Task: estimate the hybrid DFT (HSE06) result for Hf3Zr3N6SO2 (Cm) (remark: doubtful: it includes the strain energy of another functional's geometry).
Answer: energy of mixing ΔE_mix (reference states: HfZrN2O and HfZrN2S, both in space group Cm) 66.76 meV/atom